DFT results

Q: What does scalar-relativistic r2SCAN give for an isolated neutral Cu–In atom pair (head-on approach along the lowest potential curve found, at the stated c.m. energy) (remark: not checked against measurements)?
A: The r_min at 1 eV is 1.859 angstrom, the r_min at 3 eV is 1.762 angstrom, the r_min at 10 eV is 1.579 angstrom, the r_min at 30 eV is 1.357 angstrom, the r_min at 100 eV is 1.100 angstrom and the r_min at 300 eV is 0.860 angstrom.

Task: estimate the LAK on r2SCAN geometries result for an In atom (bonded to 5 O at 2.05 to 2.28 Å) in amorphous In-Ga oxide (In:Ga = 1:2) (defect-free, quenched sample 1) (remark: such values missed their lab check, which had only other elements; a learned potential made the glass).
Answer: QCC C_Q for In-115 -203 MHz

Task: estimate the HSE06 result for substitutional nitrogen on the oxygen site paired with a missing oxygen atom (N_O–v_O) in rhombohedral perovskite lanthanum aluminum oxide (at the energy minimum of the migration path) (remark: rough, as the host's stress is far from linear; a rival form or path lies close; not checked against measurements).
Answer: lowest principal value of the defect elastic dipole, q = +1, Fermi energy at the valence-band maximum (expansion positive) -1.8 eV, second-largest principal value of the elastic dipole tensor P_ij at q = +1 with the Fermi level at the valence band edge (positive sign for expansion) 2.8 eV and maximum eigenvalue of the elastic dipole tensor P_ij for q = +1 and E_F = E_VBM (positive = expansive) 4.9 eV

Task: estimate the scalar-relativistic PBE0 result for an isolated pair of neutral Sc and Co atoms (lowest electronic state found, head-on collision, by centre-of-mass energy) (remark: not checked against measurements).
Answer: r_min at 1000 eV 0.507 angstrom and r_min at 3000 eV 0.3402 angstrom

Task: estimate the r2SCAN+rVV10 result for Zn and Hf co-doped wurtzite Al0.75Sc0.25N (8.33% and 8.33% of cation sites, respectively) (zero stress, one Al28Sc12Hf4Zn4N48 special quasirandom structure (SQS)).
Answer: cell volume per cation 23.41 Å³, lattice parameter ratio c/a 1.528 and mean u parameter 0.3953

Task: estimate the LAK + Boltzmann transport with a constant mean free path result for Ru12Sc2P7 (space group P-6, hexagonal) (at the r2SCAN equilibrium geometry) (remark: the same calculation in r2SCAN missed its lab check; so anisotropic that a polycrystal's value can lie far from the mean).
Answer: apparent carrier concentration from the magnitude of the mean Hall coefficient at 295 K 0.946 ×10²² cm⁻³ and Hall-effect mobility at 295 K per nm of carrier mean free path 2.39 cm2/V·s

Task: estimate the LAK on r2SCAN geometries result for an O atom (bonded to 3 Ga; 3.19 Å from the defect) at interstitial H (charge +1; as a hydroxyl; nearest metals Ga at 2.4 Å, Ga at 2.5 Å, Ga at 2.6 Å, Ga at 2.7 Å and Ga at 3.2 Å) in amorphous Ga2O3 (a-Ga2O3) (remark: such values missed their lab check; a learned potential made the glass).
Answer: oxygen-17 quadrupolar coupling C_Q 5.50 MHz

Task: estimate the LDA result for polar orthorhombic (Pca21) HfO2 with Sc on 6.25% of the cation sites and F on 3.12% of the anion sites (stress-free, one Hf30Sc2O62F2 SQS, most favourable unconstrained ferroelectric reversal path identified in a cell of 32 f.u.) (remark: not checked against measurements).
Answer: activation barrier for ferroelectric switching 49.9 meV per formula unit